First-principles data

| crystal | space group | functional | result |
|---|---|---|---|
| K2AcUS4 | P2/m | r²SCAN+rVV10 | distance between the nearest uranium and sulfur atoms 2.86 Å; distance between the nearest actinium and sulfur atoms 2.97 Å; distance between the nearest potassium and sulfur atoms 3.18 Å |
| Y6BiAs5 | C2/m, No. 12 | r²SCAN+rVV10 | distance between the nearest yttrium and arsenic atoms 2.84 Å; distance between the nearest yttrium and bismuth atoms 3.05 Å |
| Ca2SnS3 | P-3m1, No. 164 | r2SCAN | distance between the nearest calcium and sulfur atoms 2.85 Å; distance between the nearest tin and sulfur atoms 2.93 Å |
| K5AgBi2 | R-3m, No. 166 | r²SCAN+rVV10 | distance between the nearest silver and bismuth atoms 2.73 Å; distance between the nearest potassium and bismuth atoms 3.53 Å; distance between the nearest potassium and silver atoms 3.62 Å; nearest-neighbour K–K distance 3.77 Å |
| Y2RhIr3 | R-3m, No. 166 | r2SCAN | distance between the nearest rhodium and iridium atoms 2.66 Å; distance between the nearest yttrium and iridium atoms 3.12 Å |
| La6Sb2As3Te | C2/m, No. 12 | r²SCAN+rVV10 | distance between the nearest lanthanum and arsenic atoms 3.07 Å; distance between the nearest lanthanum and antimony atoms 3.22 Å; distance between the nearest lanthanum and tellurium atoms 3.27 Å |
| C19H14FN3O3 | P-1, No. 2 | r²SCAN+rVV10 | distance between the nearest hydrogen and nitrogen atoms 1.02 Å; distance between the nearest carbon and hydrogen atoms 1.08 Å; distance between the nearest carbon and nitrogen atoms 1.16 Å; distance between the nearest oxygen and nitrogen atoms 1.24 Å; nearest-neighbour C–C distance 1.35 Å; distance between the nearest carbon and oxygen atoms 1.35 Å |
| Au6Ga2Sb | C2/m | r2SCAN | distance between the nearest gold and gallium atoms 2.62 Å; nearest-neighbour Au–Au distance 2.81 Å; distance between the nearest gold and antimony atoms 2.85 Å |
| Sc4In3Ge | Pmm2, No. 25 | r2SCAN | distance between the nearest indium and germanium atoms 2.76 Å; distance between the nearest scandium and germanium atoms 2.80 Å; nearest-neighbour In–In distance 2.84 Å; distance between the nearest scandium and indium atoms 2.92 Å |
| MnFeB | P-1, No. 2 | r2SCAN | nearest-neighbour B–B distance 1.87 Å; distance between the nearest iron and boron atoms 2.16 Å; distance between the nearest manganese and boron atoms 2.17 Å |
| LaScIn | P4/nmm, No. 129 | r2SCAN | distance between the nearest scandium and indium atoms 3.02 Å; distance between the nearest lanthanum and indium atoms 3.36 Å |
| CaPbGeO5 | C2/c, No. 15 | r2SCAN | distance between the nearest germanium and oxygen atoms 1.76 Å; distance between the nearest lead and oxygen atoms 2.06 Å; distance between the nearest calcium and oxygen atoms 2.26 Å |
| La3Rh2Ge7 | Cmmm | r2SCAN | distance between the nearest rhodium and germanium atoms 2.45 Å; distance between the nearest lanthanum and germanium atoms 3.10 Å |
| Mn5Co6As | Immm, No. 71 | r2SCAN | distance between the nearest manganese and cobalt atoms 2.45 Å; distance between the nearest cobalt and arsenic atoms 2.46 Å |
| Mn4Ni15Al | P4/mmm, No. 123 | r2SCAN | distance between the nearest nickel and aluminum atoms 2.49 Å; nearest-neighbour Ni–Ni distance 2.49 Å; distance between the nearest manganese and nickel atoms 2.51 Å |
| Li3MnFeO6 | C2, No. 5 | r²SCAN+U | distance between the nearest iron and oxygen atoms 1.85 Å; distance between the nearest manganese and oxygen atoms 1.88 Å; distance between the nearest lithium and oxygen atoms 1.97 Å |
| Er3SiO4(SeO3)2F | Pnna, No. 52 | r2SCAN | distance between the nearest silicon and oxygen atoms 1.63 Å; distance between the nearest selenium and oxygen atoms 1.70 Å; distance between the nearest erbium and fluorine atoms 2.17 Å; distance between the nearest erbium and oxygen atoms 2.18 Å |
| CaMnAl11 | C2/m, No. 12 | r2SCAN | distance between the nearest manganese and aluminum atoms 2.59 Å; nearest-neighbour Al–Al distance 2.61 Å; distance between the nearest calcium and aluminum atoms 3.26 Å |
| RhIrSi | F-43m, No. 216 | r2SCAN | distance between the nearest iridium and silicon atoms 2.42 Å; distance between the nearest rhodium and silicon atoms 2.42 Å |
| LiCdInBr4 | P21/m | r²SCAN+rVV10 | distance between the nearest lithium and bromine atoms 2.48 Å; distance between the nearest cadmium and bromine atoms 2.59 Å; distance between the nearest indium and bromine atoms 3.23 Å |
| NaCaHoH6 | P-6, No. 174 | r2SCAN | distance between the nearest holmium and hydrogen atoms 2.21 Å; distance between the nearest sodium and hydrogen atoms 2.23 Å; distance between the nearest calcium and hydrogen atoms 2.29 Å |
| C16H11N3PtS4 | P-1, No. 2 | r²SCAN+rVV10 | distance between the nearest carbon and hydrogen atoms 1.07 Å; nearest-neighbour C–C distance 1.20 Å; distance between the nearest carbon and nitrogen atoms 1.27 Å; distance between the nearest carbon and sulfur atoms 1.74 Å; distance between the nearest platinum and nitrogen atoms 2.04 Å |
| YNiAuIn | F-43m, No. 216 | r2SCAN | distance between the nearest nickel and indium atoms 2.91 Å; distance between the nearest yttrium and gold atoms 2.91 Å; distance between the nearest yttrium and nickel atoms 2.91 Å |
| KCeMnWO6 | R3m, No. 160 | r²SCAN+U | distance between the nearest tungsten and oxygen atoms 1.86 Å; distance between the nearest manganese and oxygen atoms 2.08 Å; distance between the nearest cerium and oxygen atoms 2.36 Å; distance between the nearest potassium and oxygen atoms 2.75 Å |